First-principles data

Pd3W on amorphous HfSiO4 was studied in r²SCAN (remark: a learned potential made the glass; this method failed a lab check: effective work function on HfO₂), where its effective work function equals 4.613 eV.